Computed values

Q: What does HSE06 on r2SCAN+rVV10 geometries give for rock-salt GaN co-doped with 16.7 at.% Mg and 16.7 at.% Sn (cation basis) (stress-free, one quasi-random Ga32Mg8Sn8N48 cell) (remark: the same calculation in r2SCAN+rVV10 missed its lab check)?
A: The energy above the wurtzite phase is 621.0 meV per formula unit.

Q: What does HSE06 on r2SCAN+rVV10 geometries give for zinc blende Al0.75Sc0.25N with Mg on 8.33% of the cation sites and Zr on 8.33% of the cation sites (stress-free, one quasi-random Al28Sc12Zr4Mg4N48 cell) (remark: not checked against measurements)?
A: The energy above the wurtzite phase is 125.1 meV per formula unit.